First-principles data

With rev-vdW-DF2, we obtain for BaZn2P2 [P-3m1] a mean electron effective mass of 0.13 electron masses.
With r²SCAN+D3(BJ)-ATM, we obtain for rhombohedral Zn₂HgCdS₄ [#160] a mean electron effective mass of 0.14 electron masses.
With PBEsol+D3(BJ), we obtain for Cs3RbS2 [P-4m2] a mean electron effective mass of 0.34 electron masses.
With r2SCAN meta-GGA, we obtain for rhombohedral Bi₂Pb₂STe₄ [#160] a mean electron effective mass of 0.36 electron masses.